| formula | case | method | remark | result |
|---|---|---|---|---|
| bare, unpassivated (001) surface of the C54 polymorph of TiSi₂ | surface Ti atom (bonded to H and 7 Si, and to C and Al of the adsorbate; 0.1 Å above the adsorbate-free surface's top heavy atom) beside reacted AlMe2Cl (inserted into a surface bond), at a coverage of 0.64/nm² | r2SCAN ΔSCF on r2SCAN+rVV10 geometries | its lab check passed, but had no case like this; the thin slab distorts; the surface is metastable, as it has a lower form; its calibration, in a metal, may not carry over; other products may be lower | core-level Ti 2p3/2 binding energy (from the Fermi level, calibrated to one measured line) 453.95 eV |
| metal-insulator-metal stack of monoclinic (010) HfO₂ with (001) TiN electrodes | Ti atom (bonded to 5 N at 1.97 to 2.15 Å; in the electrode's outer plane) in a stack | LAK ΔSCF on r2SCAN geometries | atoms' shifts narrowly missed their lab check; one small model of the interface; the stack has a lower, rebuilt form | core-level Ti 2p3/2 binding energy (from the Fermi level, calibrated to one measured line) 454.96 eV; core-level Ti 2p binding-energy shift (relative to the mean line inside the electrode) -0.01 eV |
| amorphous Al2O3 between TiN(001) electrodes | Ti atom (bonded to 6 N at 2.09 to 2.12 Å; 4.2 Å into the electrode from the electrode's outer plane) in a stack | LAK ΔSCF on r2SCAN geometries | atoms' shifts narrowly missed their lab check; one small model of the interface; the stack has a lower, rebuilt form | core-level Ti 2p3/2 binding energy (from the Fermi level, calibrated to one measured line) 455.06 eV; core-level Ti 2p binding-energy shift (relative to the mean line inside the electrode) 0.00 eV |
| Mo(110) surface with a 1/2 ML (2×1) oxygen overlayer in threefold sites | Ti atom (in Cl3Ti; bonded to 3 Cl, and to 2 O of the surface) of the adsorbed product of the step TiCl4 → TiCl3* + Cl*, at a coverage of 0.89/nm² | PBEsol ΔSCF on r2SCAN+rVV10 geometries | its lab check passed, but had no case like this; its calibration, in a metal, may not carry over; the product may have lower forms; less sure for a transition metal in a compound | core-level Ti 2p3/2 binding energy (from the Fermi level, calibrated to one measured line) 455.54 eV |
| bare CoSi2(111), ending in a Si-Co-Si trilayer | Ti atom (bonded to 4 F, and to Co of the surface) of intact adsorbed TiF4, coverage 0.91 per nm² | PBEsol ΔSCF on r2SCAN+rVV10 geometries | its lab check passed, but had no case like this; its calibration, in a metal, may not carry over; less sure for a transition metal in a compound | core-level Ti 2p3/2 binding energy (from the Fermi level, calibrated to one measured line) 455.83 eV |
| orthorhombic Hf₀.₅Zr₀.₅O₂ capacitor with TiN(111) electrodes and an excess of 5.6 oxygen atoms per nm² | Ti atom (bonded to 3 N at 2.06 to 2.14 Å, 1 C at 2.08 Å and 2 O at 2.14 to 2.23 Å; bonded to the added C; in the electrode's outer plane that the polarization points towards) at interstitial C (1.4 Å outside the electrode's outer plane that the polarization points towards) in a stack | r2SCAN ΔSCF | atoms' shifts narrowly missed their lab check; one small model of the interface; the oxide has a head-to-head domain wall; includes a wider rearrangement of the stack | core-level Ti 2p3/2 binding energy (from the Fermi level, calibrated to one measured line) 454.81 eV; core-level Ti 2p binding-energy shift (relative to the mean line inside the electrode without the defect) -0.34 eV |
| TiN(111), with a full layer of O in the places of the next N, and H on one O in three | surface Ti atom (bonded to 3 O, and to N of the adsorbate; 0.6 Å above the adsorbate-free surface's top heavy atom) beside adsorbed atomic N, coverage 1.08 per nm² | r2SCAN ΔSCF on r2SCAN+rVV10 geometries | its lab check passed, but had no case like this; an idealized termination; its calibration, in a metal, may not carry over; a bond of the surface opens | core-level Ti 2p3/2 binding energy (from the Fermi level, calibrated to one measured line) 455.85 eV |
| bare RuAl(110) surface | Ti atom (bonded to 4 Cl, and to Ru of the surface) of intact adsorbed TiCl4, at a coverage of 1.00/nm² | PBEsol ΔSCF on r2SCAN+rVV10 geometries | its lab check passed, but had no case like this; partly dissociated, with a bond stretched by over 18%; its calibration, in a metal, may not carry over; at best metastable, as a reacted form is lower; less sure for a transition metal in a compound | core-level Ti 2p3/2 binding energy (from the Fermi level, calibrated to one measured line) 454.64 eV |
| amorphous SiO2 with 4.1 OH per nm² | Ti atom (bonded to 4 O, and to O of the surface) of intact adsorbed Ti(OMe)4, coverage 0.69 per nm² | HSE06 ΔSCF on r2SCAN+rVV10 geometries | its lab check passed, but had no case like this; one small patch, and a learned potential made the glass; the surface is metastable, as it has a lower form; its calibration, in a metal, may not carry over; less sure for a transition metal in a compound | core-level Ti 2p3/2 binding energy (from the vacuum level of the adsorbate-free surface, calibrated to one measured line) 463.49 eV |
| pristine Ru(0001) | Ti atom (in C4H12N2Ti; bonded to 2 N, and to 4 Ru of the surface) of the adsorbed product of the step Ti(NMe2)3* → Ti(NMe2)2* + NMe2* (earlier: Ti(NMe2)4 dissociates at its bond to NMe2), at a coverage of 0.99/nm² | RPBE ΔSCF on r2SCAN+rVV10 geometries | its lab check passed, but had no case like this; its calibration, in a metal, may not carry over; the product may have lower forms; less sure for a transition metal in a compound | core-level Ti 2p3/2 binding energy (from the Fermi level, calibrated to one measured line) 454.22 eV |
| surface-hydroxylated anatase TiO₂(001) (4.7 OH_t/nm²) | surface Ti atom (bonded to 4 O, and to S of the adsorbate; 1.5 Å below the adsorbate-free surface's top heavy atom) beside the adsorbed product of the step OH* + EtSH → SEt* + H2O, at a coverage of 0.78/nm² | HSE06 ΔSCF on r2SCAN+rVV10 geometries | its lab check passed, but had no case like this; the real surface's full reconstruction is left out; its calibration, in a metal, may not carry over; the product may have lower forms; less sure for a transition metal in a compound | core-level Ti 2p3/2 binding energy (from the vacuum level of the adsorbate-free surface, calibrated to one measured line) 462.95 eV |
| bare tetragonal SrTiO3(001), SrO-ended | surface Ti atom (bonded to 6 O; 1.9 Å below the surface's top heavy atom; one of 8 alike) | r2SCAN ΔSCF on r2SCAN+rVV10 geometries | its lab check passed, but had no case like this; the real surface's full reconstruction is left out; its calibration, in a metal, may not carry over; less sure for a transition metal in a compound | core-level Ti 2p3/2 binding energy (from the vacuum level, calibrated to one measured line) 459.58 eV |